Calculated properties

With HSE06 ΔSCF on r²SCAN+rVV10 geometries, we obtain for a surface O atom (bonded to 2 Al, and to Zr of the adsorbate; accepting an H bond from O; level with the adsorbate-free surface's top heavy atom) beside the adsorbed product of the step O-H* + ZrCl4 → O-ZrCl3* + HCl on hydroxylated α-Al2O3(0001) surface with 15.3 bridging OH groups per nm² (coverage 0.73 × 10¹⁴ cm⁻²) (remark: its lab check passed, but had no case like this; the product may have lower forms) an O 1s binding energy (referenced to the vacuum level of the adsorbate-free surface, calibrated to one measured line) of 534.07 eV and a ΔBE(O 1s) vs. the substrate peak of -0.08 eV.
With HSE06 + Boltzmann transport with a constant mean free path, we obtain for Hf2CuSi4 (Cmcm) (r2SCAN structure, axes c < a < b) (remark: the same calculation in r2SCAN missed its lab check; a component's sign depends on the scattering that is assumed; so anisotropic that a polycrystal's value can lie far from the mean) a 295 K ordinary Hall coeff. (low field, B along a, − for electrons, + for holes) of 10.1 ×10⁻¹⁰ m³/C, a normal Hall coefficient at 295 K (low field along b, negative for n-type conduction) of 0.178 ×10⁻¹⁰ m³/C, an ordinary weak-field Hall coefficient at 295 K with the field along the c axis (negative for electron-like carriers) of 8.23 ×10⁻¹⁰ m³/C and an ordinary RH at 295 K (low-field limit, directional average, negative if electron-like) of 6.18 ×10⁻¹⁰ m³/C.
With r²SCAN ΔSCF, we obtain for Sb_{Zn} in ZnO (charge +1, atom: Zn with 4 O at 1.95 to 2.08 Å, 3.5 Å from the defect) (remark: such values missed their lab check, which had only other elements) a Zn 2p core-level shift (CLS) referenced to the ideal bulk crystal of 0.68 eV, an initial-state term of ΔEB(Zn 2p) (defective minus perfect crystal) of 0.70 eV and a final-state term of the Zn 2p CLS (referenced to the defect-free bulk) of -0.02 eV.
Calculations on a Ga atom (neighbours O at 1.78, 1.79 and 1.94 Å; nearest metal Ga at 2.70 Å; 1.83 Å from the defect) with the most spin in its sphere at an O vacancy holding one H (charge 0; as H on metal; the missing O was bonded to 3 Ga; nearest metals Ga at 1.1 Å, Ga at 1.8 Å, Ga at 3.0 Å, Ga at 3.5 Å and Ga at 3.7 Å) in a-Ga2O3 with DFT-r2SCAN (remark: a learned potential made the glass; this form is never the stable one in HSE06) yield a Ns↑ − Ns↓ in the atom's PAW sphere of 0.052 electrons, a p-projected spin density integrated over the atomic PAW sphere of 0.083 electrons and a d contribution to the atomic spin moment inside the PAW sphere of 0.021 electrons.
With r²SCAN+rVV10, we obtain for the reaction Si-C + HCl → Si-Cl + H-C of one molecule with one Si-C bond in a-SiCN:H with 39 at.% H (modeled as Si36N22C28H54) (site selected as typical, Si–C distance 1.87 Å, first shell of 1 N and 3 C for the attacked Si, 2 H and 2 Si for the leaving C, Si–C–neighbor angles 105°, 113°, 117°) (remark: the glass is a bond-switching model) a zero-point correction ΔE_ZPE for the intact molecule adjacent to the bond before reaction (vs. isolated molecule and pristine glass) of 0.03 eV and a zero-point contribution to the energy of reaction (referenced to the isolated molecule and pristine glass) of 0.17 eV.
Calculations on thermal ALD of IrSi on Si-terminated IrSi(011) (axes b < a < c) from IrCp(CO)2, then SiHCl3, then H2 (doses: 10 Pa for 2 s then 100 Pa for 10 s then 100 Pa for 10 s, with 5 s purges) with a mean-field microkinetic model on RPBE//rev-vdW-DF2 (worse than guessing on published processes) (remark: this model missed its lab check; growth from the precursor alone may be false; the precursor already loosens a ligand as it lands; the model has no sink for the precursor's carbon, so any that stays limits growth; some by-products' volatility is assumed; no growth of IrSi; that may be false, as this functional puts deposition too far uphill) yield a net Ir GPC at 200 °C of 0.00 atoms/nm² and a net Si GPC at 200 °C of 0.00 atoms/nm².
With HSE06 on r²SCAN geometries, we obtain for an H atom (neighbours Ga at 1.63 Å (which has 3 O), Zn at 1.90 Å (3 O); nearest O at 2.79 and 2.88 Å; H at 2.27 Å) at an O vacancy holding two H (charge +1; as two H on metals; the missing O was bonded to 1 Ga and 2 Zn; nearest metals Ga at 1.9 Å, Zn at 2.0 Å, Zn at 2.2 Å, Zn at 3.2 Å and Ga at 3.3 Å) in amorphous mixed oxide of indium, gallium and zinc in the atomic proportions 1:1:2 (remark: a learned potential made the glass; the structure isn't a minimum in HSE06; this form is never the stable one in HSE06) an isotropic hyperfine coupling a_iso(¹H) of 85.5 MHz, a principal ¹H hyperfine coupling constant of least magnitude of 81.8 MHz, a second-strongest principal hyperfine coupling to the hydrogen-1 nucleus of 84.4 MHz and a largest-magnitude principal value of the ¹H hyperfine tensor of 90.2 MHz.
Calculations on the reaction MoOCl4 → MoOCl3* + Cl* at a full inhibitor layer of butylphosphonic acid (bound by BuPO3H2 → PC4H10O3* + ½ H2; 5.4 per nm²) on bare W(110) (1.48 nm² cell, gas at 10 Pa) with transition-state theory on optB88-vdW//r²SCAN+rVV10 (remark: not checked against measurements; each molecule is taken to wait as the bound ion; from a constrained structure, not a true saddle; includes a rearrangement of the surface; the inhibitors move aside, over an unknown barrier; the top may be a constrained point on the way into the layer; with estimated vibrations) yield a log10 of the back-reaction rate constant in s⁻¹ at 400 °C of 9.4.
With HSE06 on r²SCAN geometries, we obtain for an In atom (neighbours O at 2.06, 2.13, 2.13, 2.24 and 2.33 Å; nearest metal In at 3.22 Å; 2.09 Å from the defect) at an O vacancy (charge +1; the missing O was bonded to 2 In, 1 Ga and 1 Zn; nearest metals In at 1.8 Å, In at 2.1 Å, Ga at 2.1 Å, Zn at 2.7 Å and In at 3.1 Å) in a-InGaZnO4 (remark: not checked against measurements; a learned potential made the glass; this method's Ga and In couplings were 30 to 70% too small in two measured radicals; the isotropic part lacks core polarization) a ¹¹⁵In hyperfine tensor average (Axx + Ayy + Azz)/3 of 1288 MHz, a smallest-magnitude principal value of the ¹¹⁵In hyperfine tensor of 1246 MHz, a ¹¹⁵In HFCC (intermediate-magnitude principal component) of 1249 MHz and a ¹¹⁵In hyperfine coupling tensor principal component (largest in magnitude) of 1368 MHz.
With r²SCAN+rVV10, we obtain for a 2D In2S3 monolayer of the α-In2Se3 structure type (at -2% biaxial strain, in a form that is polar, but stacked as AbBaC, on the polar form's lattice) (remark: not checked against measurements) an energy relative to the polar phase of 7.11 meV per 5-atom cell.
With r²SCAN+rVV10, we obtain for tetragonal (P42/nmc) ZrO2 with Mg on 3.12% of the cation sites and Nb on 6.25% of the cation sites (stress-free, one quasi-random Zr29Nb2MgO64 cell) (remark: this method missed its lab check) a one third of the trace of the static dielectric tensor at fixed strain of 51.7, a smallest principal value of εr^S (static) of 18.7, a median principal value of the static relative permittivity tensor, constant strain of 66.0 and a largest principal static dielectric constant at fixed strain of 70.3.
With DFT (LDA), we obtain for polar orthorhombic (Pca21) Hf0.5Zr0.5O2 with Ca on 3.12% of the cation sites and compensating vacancies on 1.56% of the O sites ((111) film at +1% biaxial strain, one quasi-random Zr16Hf15CaO63 cell, single domain, axis 1 the long one and 3 along the polarization as counted from fluorite) (remark: not checked against measurements) a C11 of 370 GPa, a C22 of 387 GPa, a C33 of 382 GPa, a C23 of 131 GPa, a C13 of 123 GPa and a C12 of 152 GPa.
With r²SCAN+rVV10, we obtain for a substrate-free Hf0.5Zr0.5O2 film 8 cation layers thick, cut parallel to the (-101) plane of the monoclinic P21/c crystal (layered Hf/Zr ordering, 3 adsorbed HF per face, 35 Å² surface cell) (remark: not checked against measurements) an average bond length d_avg in cation layer 1 from the surface (mean of both sides of the slab) of 2.107 Å, an average bond length d_avg in cation layer 2 from the surface (mean of both sides of the slab) of 2.138 Å, an average bond length d_avg in cation layer 3 from the surface (mean of both sides of the slab) of 2.135 Å and an average bond length d_avg in cation layer 4 from the surface (mean of both sides of the slab) of 2.135 Å.
Calculations on a free-standing (10-11) film of 4 cation layers cut from hexagonal (P-3m1) La2O3 (Miller indices referred to a 3.9 × 3.9 × 6.1 Å cell, clean surface) with one-shot HSE06 on r²SCAN+rVV10 orbitals and geometries (remark: not checked against measurements; the k-mesh can miss a band edge) yield an average ionization potential of the two surfaces of 3.11 eV, a mean of the top- and bottom-surface EAs of 0.86 eV and a computed bandgap (counting any surface states) of 2.24 eV.
Calculations on rutile GeO2 with DFT-r2SCAN yield a maximum phonon frequency of 26.4 THz, a slow S-wave velocity VS2 averaged over propagation directions of 4.49 km s⁻¹, a speed of sound of the fast TA branch averaged over all directions of 5.64 km s⁻¹ and a longitudinal speed of sound vL averaged over all directions of 9.10 km s⁻¹.
With HSE06 on r²SCAN geometries, we obtain for a recoiling Ge atom in Ge (Fd-3m) (bonded to 4 Ge, 144-atom cell at 0 K, kicked about 3° off [-1-1-1], 69° from pointing at a bonded neighbour, on a line that passes 2.1 Å from the Ge atom 4.2 Å ahead, one trajectory after a recoil of 9.95 eV) (remark: not checked against measurements) a highest potential energy of any trajectory frame, referenced to the ideal crystal of 9.03 eV.